First-principles data

PBEsol predicts that ScAlO$_{3}$ (scandium aluminate) [R3c, #161] has a formation energy of -3.34 eV per atom.
PBEsol gives Al$_{2}$NP [R3m, #160] a formation energy of -0.70 eV per atom.
GLLB-SC predicts that rosiaite-type calcium metaantimonate has a calculated smallest direct gap of 5.845 eV.
rev-vdW-DF2 predicts that ZnCu2SnO4 [P4mm] (at 3 GPa) has a volume of 12.7 Å³ per atom.
PBE predicts that Pb2TiSnO6 [I4mm] has a formation energy of -1.86 eV per atom.
LDA predicts that ThCr2Si2-type YIr$_{2}$Si$_{2}$ has a density of states within about 0.2 eV of the Fermi level of 0.340 states/eV per atom.
PET-MAD-S 1.6 (machine-learned potential) gives YLuO3 [P3m1] (+2% biaxial strain in the (11-20) plane, other dimensions held) an energy relative to the unstrained cell of 9.780 meV/atom and a mean in-plane stress, positive in tension of 5.734 GPa.
HSE03 predicts that Sc$_{3}$InAlN$_{5}$ [R3m, #160] has a calculated band gap of 1.83 eV.